At the the mean of r²SCAN and BEEF-vdW level, the monolayer Ni/Co(0001) surface with adsorbed oxygen shows an E_ads(O) at 1/4 ML of -2.15 eV, an adsorption energy E_ads of the O added between 1/4 and 1/2 ML of -1.19 eV, an incremental adsorption energy of O from 1/2 to 1 ML coverage of 0.29 eV, a ΔΦ at 1/4 ML of 1.02 eV, a surface-normal vibrational wavenumber of O at 1/4 ML of 496 1/cm and a surface–subsurface layer swap energy with adsorbed O of -0.12 eV/atom.
At the PET-MAD (a learned potential) level, a 2-fold supercell of the Σ11(113) copper grain boundary with one atom removed from the small-volume site shows a per-defect segregation energy of -0.00536 eV, an EGB of 1.24 J/m^2 and an excess volume per unit area of 0.535 Å.
According to r²SCAN, Se for Si in plane 5 (site 4, with 4 Si as neighbours) at a contact of amorphous Ti0.50(Si,Ge)0.50 on Si0.5Ge0.5, wide sample 5 has a V_doped − V_undoped of 6.29 Å3, an E_res after dopant removal of 0.00034 eV and an unsigned residual change in volume following dopant removal of 0.044 Å3.
According to r²SCAN (CP2K, on a learned potential's structure, mesh ang: 28, transmission mesh ang: 130), the Ir Σ5(210) GB with P inserted into cavity 1 has a GB resistance-area product (RA) of 0.636 fΩ m².
At the PET-MAD (a learned potential, grain ang: 20, relaxed ang: 12) level, a (21-30) boundary between two Ru grains shows an EGB of 1.493 J/m^2 and an excess volume per unit area of 0.226 Å.
At the r²SCAN (our DFT code, mesh ang: 32, transmission mesh ang: 130) level, the Co Σ5(210) GB with P inserted into cavity 1 shows a GB resistance-area product (RA) of 1.117 fΩ m².
At the kinetic Monte Carlo on the mean of r²SCAN and BEEF-vdW level, O/Mo(110) (1 L O2 at 450 K) shows an atomic oxygen coverage Θ of 0.10 ML.
According to r²SCAN (CP2K, on a learned potential's structure, mesh ang: 28, transmission mesh ang: 130), a (10-11) grain boundary in Ru with O in hole 1 has a GB resistance-area product (RA) of 0.825 fΩ m².
According to HSE06, B migration along the Si⁰-Si³⁺-O path at a rough Si(001)/SiO2 interface (entry 34, Si-Si bond length 2.35 Å, Si-O-Si angle 145°) has an energy difference for the hop (final minus initial) of 0.270 eV.
According to the mean of r²SCAN and BEEF-vdW, O2 on Nb(110) with 1/4 ML O* has an activation barrier for dissociation of O2 of 0.00 eV, an O2 dissociative chemisorption energy of -9.37 eV and a φ of the starting surface before O2 is added of 4.54 eV.
According to HSE06 (CP2K, on relaxed structures), Si hopping along Si²⁺-O-Si³⁺ at a Si(110)/SiO2 interface, model D (across 12: Si-O-Si 134°) has an activation barrier Ea for the diffusion jump of 1.30 eV.
According to r²SCAN (VASP, relaxed, k points: 4), an amorphous Ti0.50(Si,Ge)0.50 contact to Si0.5Ge0.5 with P replacing Ge at film site 11 (neighbors: 6 Ti + 2 Si, sample 10) has an energy of segregation from the bulk of -1.39 eV, an electron injection barrier shift of -0.026 eV and a V_doped − V_undoped of -5.75 Å3.
According to HSE06 (our DFT code, unrelaxed, k points: 3), a-Ni0.50Si0.50/Si interface model 3 with B_Si in plane 1 (site 1, 4 Si in the first shell) has an energy of segregation from the bulk of -0.24 eV and an electron injection barrier shift of 0.256 eV.
According to HSE06 with spin–orbit coupling, a-Ti0.50Ge0.50/Ge interface model 2 with As_Ge in plane 3 (site 1, 4 Ge in the first shell) has an energy of segregation from the bulk of -0.7 eV and an electron injection barrier shift of -0.371 eV.
According to the mean of r²SCAN and BEEF-vdW, oxygen adsorbed on a single atomic layer of rhodium over ruthenium on platinum (111) subjected to +2% strain has an E_ads(O) at 1/4 ML of -2.07 eV, an adsorption energy E_ads of the O added between 1/4 and 1/2 ML of -1.57 eV and a surface–subsurface layer swap energy with adsorbed O of -0.13 eV/atom.
At the r²SCAN (VASP, free layers: 2, k points: 12, layers: 7) level, O/Tc(1 ML)/Ru/Ir(111) shows an E_ads(O) at 1/4 ML of -3.86 eV and an adsorption energy E_ads of the O added between 1/4 and 1/2 ML of -3.63 eV.
According to HSE06 (our DFT code, free layers: 2, k points: 12, layers: 6), oxygen on a monolayer of Ir on Pt on Os(0001) has an E_ads(O) at 1/4 ML of -2.39 eV and a ΔΦ at 1/4 ML of 0.22 eV.
At the the mean of r²SCAN and BEEF-vdW level, oxygen on a monolayer of Rh on Os on Ru(0001) at +3% strain shows an E_ads(O) at 1/4 ML of -1.84 eV, a ΔΦ at 1/4 ML of 1.02 eV and a surface–subsurface layer swap energy with adsorbed O of 0.14 eV/atom.
At the RPA (VASP) level, O adsorbed on monolayer Pt on Pd(111) under +4% strain shows an incremental adsorption energy of O from 1/2 to 1 ML coverage of -0.11 eV.
According to CCSD(T) at the basis limit, H3Si-SiH3 bond activation by insertion of SnClBr has a barrier to insertion of 143.38 kJ mol⁻¹ and a ΔEr of -28.84 kJ mol⁻¹.
According to r²SCAN (our DFT code, on VASP's structure), aluminum replacing silicon at site 1 (surrounded by 2 Ge and 2 Si) in atomic layer 3 of sample 3 of an amorphous Ti0.50(Si,Ge)0.50 contact on Si0.5Ge0.5 has an energy of segregation from the bulk of -0.44 eV and an electron injection barrier shift of 0.271 eV.
At the RPA (VASP, free layers: 3, layers: 6) level, oxygen on Re(0001) at +3% strain shows an E_ads(O) at 1/4 ML of -3.93 eV.
According to the mean of r²SCAN and BEEF-vdW, an oxygen adlayer on a Rh(111) slab strained by +0.5% has an E_ads(O) at 1/4 ML of -1.95 eV, an adsorption energy E_ads of the O added between 1/4 and 1/2 ML of -1.59 eV, an incremental adsorption energy of O from 1/2 to 1 ML coverage of -0.74 eV, a ΔΦ at 1/4 ML of 0.59 eV, a surface-normal vibrational wavenumber of O at 1/4 ML of 460 1/cm and a surface–subsurface layer swap energy with adsorbed O of 0.00 eV/atom.
At the the mean of r²SCAN and BEEF-vdW level, the monolayer Al/Ta(110) surface with adsorbed oxygen shows an E_ads(O) at 1/4 ML of -4.42 eV, a surface-normal vibrational wavenumber of O at 1/4 ML of 338 1/cm and a surface–subsurface layer swap energy with adsorbed O of 0.45 eV/atom.